DFT results

formula; space group; case; method; remark; result
antipolar orthorhombic (Pbca) HfO2 with Ca on 3.12% of the cation sites and compensating vacancies on 1.56% of the O sites; -; stress-free, one quasi-random Hf31CaO63 cell; r²SCAN+rVV10; not checked against measurements; "shortest cell edge in the pseudocubic setting 4.995 angstrom; length of the middle pseudocubic axis 5.069 angstrom; longest edge of the pseudocubic cell 5.226 angstrom"
diffusion of the Al self-interstitial along the (101)[010] symmetric tilt grain boundary in θ-CuAl2; -; -; r2SCAN; "not checked against measurements; the defect's lowest form includes an antisite, and might come apart; a lower structure of the clean boundary exists"; "E_m along [010] 0.56 eV; E_m along [-101] 0.56 eV; minimum migration barrier over directions, relative to the bulk value -0.33 eV; migration barrier in the easiest direction minus the bulk's, plus the segregation energy -1.10 eV"
δ-Ni2Al3; No. 164; -; RPBE; not checked against measurements; "ρ₀λ product along a (constant mean free path approximation) 12.3 ×10⁻¹⁶ Ω m²; resistivity–mean free path product for transport along c, constant-λ approximation 19.3 ×10⁻¹⁶ Ω m²; direction-averaged ρ₀λ product (constant mean free path approximation) 14.0 ×10⁻¹⁶ Ω m²"
Al(CH3) adsorbate on Ru(10-11); -; -; rev-vdW-DF2; -; "minimum adsorbate–surface Al–Ru distance 2.58 angstrom; r(Al–C) within the adsorbate 1.96 angstrom; r(C–H) within the adsorbate 1.10 angstrom"
gas-phase dissociation AlH3(NMe3) → AlH3 + NMe3; -; -; ωB97M-V//ωB97X-D3(BJ); not checked against measurements; BDE at 0 K 1.36 eV
Yb-doped m-HfO2 (P21/c), 18.8 cat% Yb, with 4.69% compensating O vacancies; -; unstressed, disorder represented by a single Hf26Yb6O61 quasirandom cell; HSE06 on r²SCAN+rVV10 geometries; "not checked against measurements; the polar phase is strongly distorted; a more distorted form of the stress-free polar phase is lower"; energy relative to the polar orthorhombic Pca2_1 phase -36.3 meV per formula unit
α-quartz SiO2; No. 154; arsenic substituting for silicon, charge 0, spin 1/2, about C2 symmetry, nucleus: O with 1 Si at 1.63 Å and 1 As at 1.74 Å, 1.74 Å from the atom with the most spin, mean of 2 alike; PBEsol on HSE06 geometries; this charge is never the stable one; "isotropic ¹⁷O hyperfine constant A_iso -27.5 MHz; electron–nuclear dipolar coupling constant T for ¹⁷O (A∥ = A_iso + 2T) -8.03 MHz; ¹⁷O quadrupole coupling constant -7.45 MHz; net unpaired spin inside the atomic Voronoi polyhedron 0.046 electrons"
substitutional Ni on Si sites at the (111) twin boundary of MnP-type NiSi; -; segregation site: Si, 1.6 Å from the GB plane, GB area per antisite atom 1.14 nm²; r2SCAN; not checked against measurements; E_seg vs. substitutional solute in bulk NiSi (E_seg < 0: segregation favored) 0.29 eV